{"compound": "TlCuZrSe3", "space_group": "Cmcm", "method": "HSE06 hybrid DFT", "calculated least direct gap [eV]": 1.09}